Computed values

1. clean hexagonal La2O3(0001), Cl atom (bonded to Hf) of intact adsorbed HfCl4, coverage 0.83 per nm²: r2SCAN on r2SCAN+rVV10 geometries (remark: a little less sure, as it converged slowly) Bader charge of Cl with the core hole (hole charge included) 0.07 e, ΔN_Bader of the adsorbate (core-hole state minus ground state, overestimates charge transfer) 0.16
2. O-site N with added F close to the a-SiO2/a-InGaZnO4 interface, 1.3 Å into the amorphous InGaZnO4 from interface 1: hybrid DFT (HSE06) (remark: one site in one model; its depth differs with its charge) total spin magnetic moment (q = -1) 1 μB, largest local magnetic moment by Hirshfeld analysis, on N, charge state -1 0.80 μB
3. single Ir adatom at a close-packed step of Ag(100): transition-state theory on r2SCAN+rVV10 (remark: this method missed its lab check on barriers; the adatom is metastable, as it's lower once it enters or rearranges the surface) single-path rate of terrace migration by hopping at 25 °C 1.1e-05 s⁻¹, single-path rate of terrace migration by hopping at 100 °C 0.037 s⁻¹, single-path rate of terrace migration by hopping at 250 °C 370 s⁻¹, single-path rate of terrace migration by hopping at 400 °C 62000 s⁻¹
4. SiH2I adsorbed on Si-terminated C54-TiSi2(111) precovered with 5.9 I per nm², 1.36 nm² cell: rev-vdW-DF2 (remark: the layer has a lower arrangement that the search missed) q_ads (Bader) 0.01 e, work function change upon adsorption, ΔΦ 0.05 eV, maximum harmonic vibrational wavenumber of the adsorbate 2157 cm-1